| formula | space group | case | theory | remark | ΔE_sub [eV] |
|---|---|---|---|---|---|
| ordered Ga₀.₇₅Al₀.₂₅P₀.₇₅As₀.₂₅ | Pmm2, orthorhombic | Zn at the Al position (ZnAl), 1 out of 4 | HSE06 | doubtful: it includes the strain energy of another functional's geometry | 1.7 |
| zinc-blende ZnS | - | W at the Zn position (WZn), 1 out of 16 | vdW-DF | - | 4.5 |
| Nb₅TaAs₂P₄ | P1, triclinic | Ti at the Ta position (TiTa), 1 out of 4 | PET-MAD-S 1.6 (machine-learned potential) | - | -0.6 |
| MoSTe | P3m1, trigonal | P at the S position (PS) (site 1 of 3), 1 out of 12 | MS-B86bl | doubtful: it includes the strain energy of another functional's geometry | 1.2 |
| Ni9Ge2As | P4/mmm | Bi substituting for Ge, 1 in 8 | LDA | doubtful: it includes the strain energy of another functional's geometry | 2.5 |
| CdCu₂SiS₄ | Pmn2₁, orthorhombic | As at the S position (AsS) (site 1 of 3), 1 out of 16 | HSE06 | doubtful: it includes the strain energy of another functional's geometry | 1.9 |
| scheelite-type BaWO4 | I41/a | Ir substituting for W, 1 in 4 | LAK | doubtful: it includes the strain energy of another functional's geometry | 8.2 |
| Ba2TiO4 | P21/c | Cs substituting for Ba (6-fold site), 1 in 8 | optB88-vdW | doubtful: it includes the strain energy of another functional's geometry | 4.5 |